Simulation summary

When the reaction ZrCl4* + H* → ZrCl3* + HCl* on Si-terminated ZrSi2(021) (axes c < a < b) is calculated with harmonic transition-state theory on rev-vdW-DF2 (remark: this method missed its lab check on barriers; the saddle is mainly another motion than the bond's breaking), the log10 of the forward rate constant in site⁻¹ s⁻¹ at 200 °C and unit coverages is -1.9, the log10 of the forward rate constant in site⁻¹ s⁻¹ at 300 °C and unit coverages is 0.9, the log10 of the forward rate constant in site⁻¹ s⁻¹ at 400 °C and unit coverages is 2.8 and the log10 of the reverse rate constant in s⁻¹ at 300 °C, per site at unit coverages is 11.1.
We ran harmonic transition-state theory on rev-vdW-DF2 on the elementary step MoO2(C2H5)Cl* + * → MoO2(C2H4)Cl* + H* on Mo(110) (remark: this method missed its lab check on barriers) and found that its log₁₀ of the forward rate constant kf (s⁻¹) at 200 °C is 6.6, its log₁₀ of the forward rate constant kf (s⁻¹) at 300 °C is 7.7, its log₁₀ of the forward rate constant kf (s⁻¹) at 400 °C is 8.4 and its log10 of the reverse rate constant in s⁻¹ at 300 °C, per site at unit coverages is 1.3.
When the reaction CH3Br* → CH3* + Br* on N-terminated ε-TaN(10-11) is calculated with harmonic transition-state theory on r²SCAN+rVV10//rev-vdW-DF2 (remark: the same calculation in rev-vdW-DF2 missed its lab check on barriers), the log₁₀ of the forward rate constant kf (s⁻¹) at 200 °C is 13.0, the log₁₀ of the forward rate constant kf (s⁻¹) at 300 °C is 13.1, the log₁₀ of the forward rate constant kf (s⁻¹) at 400 °C is 13.1, the log10 of the reverse rate constant in s⁻¹ at 300 °C, per site at unit coverages is -10.6 and the log10 of the fraction of gas-phase collisions with the surface that lead to reaction at 300 °C is 0.0.
When the decomposition step of surface-bound cyclic C(CC)CCC(CH)CHCH to cyclic C(C)CCC(CC)CHCH plus adsorbed H on Ru(10-15) is calculated with harmonic transition-state theory on RPBE//rev-vdW-DF2, the log₁₀ of the forward rate constant kf (s⁻¹) at 200 °C is 5.1, the log₁₀ of the forward rate constant kf (s⁻¹) at 300 °C is 6.6, the log₁₀ of the forward rate constant kf (s⁻¹) at 400 °C is 7.6 and the log10 of the reverse rate constant in s⁻¹ at 300 °C, per site at unit coverages is 7.0.
We ran harmonic transition-state theory on rev-vdW-DF2 on the reaction Rh(cyclo[CH2CHCHCHCHCH])(EtCp)* → Rh(EtCp)* + cyclo[CH2CHCHCHCHCH]* on Rh(111) (remark: this method missed its lab check on barriers; an earlier saddle may be higher) and found that its log₁₀ of the forward rate constant kf (s⁻¹) at 200 °C is 6.2, its log₁₀ of the forward rate constant kf (s⁻¹) at 300 °C is 7.4, its log₁₀ of the forward rate constant kf (s⁻¹) at 400 °C is 8.2 and its log10 of the reverse rate constant in s⁻¹ at 300 °C, per site at unit coverages is 3.2.
When the reaction C2H2* → 2 CH* on Si-terminated C54-TiSi2(111) is calculated with harmonic transition-state theory on r²SCAN+rVV10//rev-vdW-DF2 (remark: the same calculation in rev-vdW-DF2 missed its lab check on barriers), the log₁₀ of the forward rate constant kf (s⁻¹) at 200 °C is 0.2, the log₁₀ of the forward rate constant kf (s⁻¹) at 300 °C is 2.5, the log₁₀ of the forward rate constant kf (s⁻¹) at 400 °C is 4.1, the log10 of the reverse rate constant in s⁻¹ at 300 °C, per site at unit coverages is 3.0 and the log10 of the fraction of gas-phase collisions with the surface that lead to reaction at 300 °C is 0.0.
We ran harmonic transition-state theory on optB88-vdW//rev-vdW-DF2 on the surface reaction Al(CH3)2Cl(a) → Al(CH3)Cl(a) + CH3(a) over Al-terminated TiAl(110) (γ phase) (remark: the same calculation in rev-vdW-DF2 missed its lab check on barriers) and found that its log₁₀ of the forward rate constant kf (s⁻¹) at 200 °C is 11.9, its log₁₀ of the forward rate constant kf (s⁻¹) at 300 °C is 12.0, its log₁₀ of the forward rate constant kf (s⁻¹) at 400 °C is 12.1, its log10 of the reverse rate constant in s⁻¹ at 300 °C, per site at unit coverages is 10.5 and its log10 of the fraction of gas-phase collisions with the surface that lead to reaction at 300 °C is 0.0.
When the elementary step AlBrI* → AlI* + Br* at the Al/Sc-terminated (111) surface of Al3Sc is calculated with harmonic transition-state theory on rev-vdW-DF2 (remark: this method missed its lab check on barriers), the log₁₀ of the forward rate constant kf (s⁻¹) at 200 °C is 10.8, the log₁₀ of the forward rate constant kf (s⁻¹) at 300 °C is 11.1, the log₁₀ of the forward rate constant kf (s⁻¹) at 400 °C is 11.3 and the log10 of the reverse rate constant in s⁻¹ at 300 °C, per site at unit coverages is 10.1.
We ran harmonic transition-state theory on r²SCAN+rVV10//rev-vdW-DF2 on the reaction Rh(acac)2* → Rh(CH3C(O)CC(CH3)O)(acac)* + H* on Al/Rh-terminated RhAl(110) (acac: acetylacetonate) (remark: the same calculation in rev-vdW-DF2 missed its lab check on barriers; the barrier may be far too high, as the path may not begin at the reactant's lowest pose) and found that its log₁₀ of the forward rate constant kf (s⁻¹) at 200 °C is 4.0, its log₁₀ of the forward rate constant kf (s⁻¹) at 300 °C is 5.9, its log₁₀ of the forward rate constant kf (s⁻¹) at 400 °C is 7.2 and its log10 of the reverse rate constant in s⁻¹ at 300 °C, per site at unit coverages is 2.2.
When the reaction NH2(a) → NH(a) + H(a) on δ-Ni2Si(100), Ni termination, b < a < c axis convention is calculated with harmonic transition-state theory on RPBE//rev-vdW-DF2, the log₁₀ of the forward rate constant kf (s⁻¹) at 200 °C is -2.8, the log₁₀ of the forward rate constant kf (s⁻¹) at 300 °C is 0.0, the log₁₀ of the forward rate constant kf (s⁻¹) at 400 °C is 1.9 and the log10 of the reverse rate constant in s⁻¹ at 300 °C, per site at unit coverages is 4.4.
We ran harmonic transition-state theory on optB88-vdW//rev-vdW-DF2 on hydrogen transfer to the surface (CH3CCHCCH3* → CH3CCHCCH2* + H*) on θ-CuAl2(001) with Al termination and an initial O adatom density of 10.9 nm⁻² (periodic surface cell of 1.46 square nanometres) (remark: the same calculation in rev-vdW-DF2 missed its lab check on clean surfaces' barriers; the surface itself rearranges; the layer has a lower arrangement that the search missed; the barrier may be too high, as the path starts above the reactants' lowest state; the layer rearranges into a higher form than its reference, and a lower one may exist; may include a further rebuilding of the surface) and found that its log₁₀ of the forward rate constant kf (s⁻¹) at 200 °C is -5.3, its log₁₀ of the forward rate constant kf (s⁻¹) at 300 °C is -2.2 and its log₁₀ of the forward rate constant kf (s⁻¹) at 400 °C is 0.0.
When the elementary step CHNH2* + * → CHNH* + H* on Cu(111) is calculated with harmonic transition-state theory on rev-vdW-DF2 (remark: this method missed its lab check on barriers), the log₁₀ of the forward rate constant kf (s⁻¹) at 200 °C is 3.3, the log₁₀ of the forward rate constant kf (s⁻¹) at 300 °C is 5.0, the log₁₀ of the forward rate constant kf (s⁻¹) at 400 °C is 6.2 and the log10 of the reverse rate constant in s⁻¹ at 300 °C, per site at unit coverages is 5.3.
When *SiBr3I → *SiBr3 + *I on t-MoSi2(112) (tetragonal phase, Si-terminated) is calculated with harmonic transition-state theory on RPBE//rev-vdW-DF2 (remark: an adsorbate has partly split; the reactant is unbound in this method, so this means little), the log₁₀ of the forward rate constant kf (s⁻¹) at 200 °C is 6.9, the log₁₀ of the forward rate constant kf (s⁻¹) at 300 °C is 7.9 and the log₁₀ of the forward rate constant kf (s⁻¹) at 400 °C is 8.6.
When scission of surface-bound CH3N(C)CH2CNC into surface-bound CH3N(C)CH2C and CN on Ni(111) is calculated with harmonic transition-state theory on optB88-vdW//rev-vdW-DF2 (remark: the same calculation in rev-vdW-DF2 missed its lab check on barriers), the log₁₀ of the forward rate constant kf (s⁻¹) at 200 °C is 8.8, the log₁₀ of the forward rate constant kf (s⁻¹) at 300 °C is 9.6, the log₁₀ of the forward rate constant kf (s⁻¹) at 400 °C is 10.2 and the log10 of the reverse rate constant in s⁻¹ at 300 °C, per site at unit coverages is 5.7.
When the surface reaction SiHI* → SiH* + I* on the Si-terminated MnP-type RhSi(011) surface (axes b < a < c) is calculated with harmonic transition-state theory on r²SCAN+rVV10//rev-vdW-DF2 (remark: the same calculation in rev-vdW-DF2 missed its lab check on barriers), the log₁₀ of the forward rate constant kf (s⁻¹) at 200 °C is 9.7, the log₁₀ of the forward rate constant kf (s⁻¹) at 300 °C is 10.3, the log₁₀ of the forward rate constant kf (s⁻¹) at 400 °C is 10.7 and the log10 of the reverse rate constant in s⁻¹ at 300 °C, per site at unit coverages is 10.6.
We ran harmonic transition-state theory on RPBE//rev-vdW-DF2 on the reaction Al(CH3CH(CH2)CH3)2* → Al(CH3CH(CH2)CH3)* + CH3CH(CH2)CH3* on Al-terminated RuAl(100) and found that its log₁₀ of the forward rate constant kf (s⁻¹) at 200 °C is 7.2, its log₁₀ of the forward rate constant kf (s⁻¹) at 300 °C is 8.2, its log₁₀ of the forward rate constant kf (s⁻¹) at 400 °C is 8.9 and its log10 of the reverse rate constant in s⁻¹ at 300 °C, per site at unit coverages is 8.4.
We ran harmonic transition-state theory on optB88-vdW//rev-vdW-DF2 on Co(CH2CHCH2)(CO)(a) → Co(CO)(a) + CH2CHCH2(a), CoAl(110), Al/Co termination (remark: the same calculation in rev-vdW-DF2 missed its lab check on barriers; a structure isn't fully relaxed) and found that its log₁₀ of the forward rate constant kf (s⁻¹) at 200 °C is 6.1, its log₁₀ of the forward rate constant kf (s⁻¹) at 300 °C is 7.5, its log₁₀ of the forward rate constant kf (s⁻¹) at 400 °C is 8.5 and its log10 of the reverse rate constant in s⁻¹ at 300 °C, per site at unit coverages is 7.1.
When the elementary step MoO(NH2)* → MoO* + NH2* on the Mo/N termination of β-Mo2N(001) is calculated with harmonic transition-state theory on RPBE//rev-vdW-DF2, the log₁₀ of the forward rate constant kf (s⁻¹) at 200 °C is -1.2, the log₁₀ of the forward rate constant kf (s⁻¹) at 300 °C is 1.3, the log₁₀ of the forward rate constant kf (s⁻¹) at 400 °C is 3.0 and the log10 of the reverse rate constant in s⁻¹ at 300 °C, per site at unit coverages is 11.8.
We ran harmonic transition-state theory on r²SCAN+rVV10//rev-vdW-DF2 on the reaction Al(N(CH3)2)* + H* → Al* + HN(CH3)2* on Al-terminated Al3Ta(110) (remark: the same calculation in rev-vdW-DF2 missed its lab check on barriers; a lower minimum lies just before the saddle) and found that its log10 of the forward rate constant in site⁻¹ s⁻¹ at 200 °C and unit coverages is 2.9, its log10 of the forward rate constant in site⁻¹ s⁻¹ at 300 °C and unit coverages is 4.9 and its log10 of the forward rate constant in site⁻¹ s⁻¹ at 400 °C and unit coverages is 6.3.
We ran harmonic transition-state theory on optB88-vdW//rev-vdW-DF2 on the reaction CH2NH2* → CH2* + NH2* on Al/Ni-terminated NiAl(110) (remark: the same calculation in rev-vdW-DF2 missed its lab check on barriers) and found that its log₁₀ of the forward rate constant kf (s⁻¹) at 200 °C is 2.5, its log₁₀ of the forward rate constant kf (s⁻¹) at 300 °C is 4.4, its log₁₀ of the forward rate constant kf (s⁻¹) at 400 °C is 5.8 and its log10 of the reverse rate constant in s⁻¹ at 300 °C, per site at unit coverages is 3.8.
We ran harmonic transition-state theory on RPBE//rev-vdW-DF2 on the loss of one H atom from adsorbed CH2 to the Ir(111) surface, leaving CH* and H*, at a carbon precoverage of 3.9 atoms per nm² (periodic surface cell of 1.03 square nanometres) (remark: an adsorbed state may be short-lived; the search may have missed a lower arrangement of the layer) and found that its log₁₀ of the forward rate constant kf (s⁻¹) at 200 °C is 12.9, its log₁₀ of the forward rate constant kf (s⁻¹) at 300 °C is 12.9 and its log₁₀ of the forward rate constant kf (s⁻¹) at 400 °C is 12.9.
We ran harmonic transition-state theory on RPBE//rev-vdW-DF2 on SiH3F* → SiH3* + F* on the Si-terminated Mo3Si(110) surface and found that its log₁₀ of the forward rate constant kf (s⁻¹) at 200 °C is 6.7, its log₁₀ of the forward rate constant kf (s⁻¹) at 300 °C is 7.7, its log₁₀ of the forward rate constant kf (s⁻¹) at 400 °C is 8.5, its log10 of the reverse rate constant in s⁻¹ at 300 °C, per site at unit coverages is 9.3 and its log10 of the fraction of gas-phase collisions with the surface that lead to reaction at 300 °C is -1.0.
When CH3C(CH3)CH3* → CH3C(CH2)CH3* + H* on Ru/Si-terminated RuSi(110) with the CsCl structure is calculated with harmonic transition-state theory on r²SCAN+rVV10//rev-vdW-DF2 (remark: the same calculation in rev-vdW-DF2 missed its lab check on barriers), the log₁₀ of the forward rate constant kf (s⁻¹) at 200 °C is 9.9, the log₁₀ of the forward rate constant kf (s⁻¹) at 300 °C is 10.7, the log₁₀ of the forward rate constant kf (s⁻¹) at 400 °C is 11.2 and the log10 of the reverse rate constant in s⁻¹ at 300 °C, per site at unit coverages is 8.3.
We ran harmonic transition-state theory on r²SCAN+rVV10//rev-vdW-DF2 on the cyclo[CH(SiH2)CHCHCHCH](a) → Cp(a) + SiH2(a) step on a NiSi2(111) slab with Si termination (remark: the same calculation in rev-vdW-DF2 missed its lab check on barriers) and found that its log₁₀ of the forward rate constant kf (s⁻¹) at 200 °C is 0.3, its log₁₀ of the forward rate constant kf (s⁻¹) at 300 °C is 2.9, its log₁₀ of the forward rate constant kf (s⁻¹) at 400 °C is 4.6 and its log10 of the reverse rate constant in s⁻¹ at 300 °C, per site at unit coverages is 4.9.